Calculated properties

## monoclinic (P21/c) ZrO$_2$ with La on 6.25% of cation sites and H on 3.12% of anion sites, stress-free, one quasi-random Zr30La2O62H2 cell
r2SCAN results
mean static permittivity (at fixed strain): 20.9
lowest principal static permittivity (at fixed strain): 17.3
middle principal static permittivity (at fixed strain): 21.9
highest principal static permittivity (at fixed strain): 23.3

## Al-doped polar orthorhombic HfO$_2$ (Pca2₁) with Al on 12.5% of cation sites and charge-compensating vacancies on 3.12% of O sites, (001) film at +2% biaxial strain, one quasi-random Hf28Al4O62 cell
LDA results
remark: not checked against measurements; a more distorted form of the stress-free polar phase is lower
mean static permittivity (at fixed strain): 23.9
static permittivity normal to the film (at fixed strain): 26.1
mean optical permittivity: 4.89
static permittivity along the long axis a (at fixed strain): 19.6
static permittivity along b (at fixed strain): 26.1
static permittivity along the polar axis c (at fixed strain): 26.1

## perovskite-phase SrTiO$_3$ with La occupying 1 of the Sr sites and Al occupying 1 of the Ti sites in 4 formula units, lowest arrangement found, (110) film at -2% biaxial strain, space group Pm, pseudocubic axes a ≤ b, single domain at 0 K and fixed strain
PBEsol results
remark: the same calculation in r2SCAN+rVV10 missed its lab check; for one orientation of the dopants; the cell is polar, so this may be a frozen ferroelectric's response; its symmetry isn't settled; omits the quantum motion that keeps real SrTiO3 non-polar
mean static permittivity: 76.8
static permittivity normal to the film: 80.8
static permittivity along a: 92.8
static permittivity along b: 92.8
static permittivity along c: 44.7

## Al/Ta co-doped tetragonal Hf$_{0.5}$Zr$_{0.5}$O$_2$ (P42/nmc) with 6.25% Al and 6.25% Ta on the cation sites, stress-free, one quasi-random Hf14Zr14Al2Ta2O64 cell
HSE06 results
remark: the same calculation in r2SCAN+rVV10 missed its lab check; the tetragonal cell is distorted, and is tetragonal only on average; functionals disagree widely
mean static permittivity (at fixed strain): 23.0
lowest principal static permittivity (at fixed strain): 16.6
middle principal static permittivity (at fixed strain): 25.3
highest principal static permittivity (at fixed strain): 26.9